According to DFT-r2SCAN, orthorhombic Al3Co3Cu2Ta [Amm2] (remark: doubtful: the cell and its end members may not have kept one structure) has an energy relative to the composition-weighted average of CuCoAl and TaCoAl in their P-62m forms of 54.52 meV per atom.